DFT results

* SrSnSeTe (Pmm2, no. 25): SevenNet-0 (machine-learned potential) (remark: without LO-TO splitting) maximum zone-center phonon frequency (no LO-TO splitting) 115 cm⁻¹
* B1 PbSe, under uniaxial strain of -1.2% in the [111] direction: DFT-r2SCAN (remark: without LO-TO splitting) maximum zone-center phonon frequency (no LO-TO splitting) 39 cm⁻¹; vs experiment: unstrained PbSe (Fm-3m): zone-centre TO phonon = 5.4 meV (far-infrared reflection)
* rhombohedral V$_{2}$O$_{3}$, -1.2% (10$\bar{1}$0) biaxial strain: DFT-PBEsol (remark: doubtful; without LO-TO splitting) maximum zone-center phonon frequency (no LO-TO splitting) 649 cm⁻¹
* ScAl$_{5}$N$_{6}$ (P3m1, no. 156), -1.5% (0001) biaxial strain: DFT-r2SCAN (remark: without LO-TO splitting) maximum zone-center phonon frequency (no LO-TO splitting) 876 cm⁻¹
* SrNi$_{2}$Zn$_{3}$ (P6/mmm, no. 191): DFT-PBEsol (remark: without LO-TO splitting) maximum zone-center phonon frequency (no LO-TO splitting) 254 cm⁻¹
* Sc$_{3}$Ga (Pm$\bar{3}$m, no. 221): SevenNet-0 (machine-learned potential) (remark: without LO-TO splitting) maximum zone-center phonon frequency (no LO-TO splitting) 199 cm⁻¹
* Ta$_{3}$Ti$_{2}$ (I4/mmm, no. 139): PET-OMat-S (machine-learned potential) (remark: doubtful: it relaxed to a cell whose proportions differ from the given one's by over 8%; without LO-TO splitting) maximum zone-center phonon frequency (no LO-TO splitting) 211 cm⁻¹
* LaYCN$_{2}$O$_{2}$ (P3m1, no. 156), 10 GPa: DFT-r2SCAN (remark: without LO-TO splitting) maximum zone-center phonon frequency (no LO-TO splitting) 2179 cm⁻¹